First-principles data

With DFT-r2SCAN, we obtain for Li3Mg(CO3)(PO4) in P21 a mean Bader atomic volume of lithium of 3.3 Å^3, a mean Bader atomic volume of magnesium of 4.7 Å^3, a mean Bader atomic volume of carbon of 3.3 Å^3, a mean Bader atomic volume of phosphorus of 2.7 Å^3 and a mean Bader atomic volume of oxygen of 15.8 Å^3. With DFT-r2SCAN, we obtain for LiBi2RuO6 in P21/c a DOS effective mass m_d* of the conduction band of 7.0 m0, a N_C (300 K) of 4.6e+20 per cm³, an energy of the next same-spin conduction band above the lowest conduction band of 0.07 eV, a hole effective mass of 0.85 m0, a hole density-of-states effective mass of 1.0 m0 and a VB effective density of states at 300 K of 2.6e+19 per cm³. With DFT-r2SCAN, we obtain for MgRh2Ge in Fm-3m a DOS(E_F) of 0.27 per eV per atom. With r²SCAN+rVV10, we obtain for C15H10F3N5O2 in P-1 a H–N nearest-neighbor distance of 1.01 angstrom, a C–H nearest-neighbor distance of 1.08 angstrom, an O–N nearest-neighbor distance of 1.23 angstrom, a C–N nearest-neighbor distance of 1.32 angstrom, a C–F nearest-neighbor distance of 1.34 angstrom and a nearest-neighbour spacing d(N–N) of 1.34 angstrom.